Simulation summary

Calculations on a (001) slab of niobium vanadium carbide (Nb$_{2}$VC$_{2}$) [C2/m] (d$_{slab}$ = 22.1 Å) with v2-sregTM yield a work function of 3.39 eV.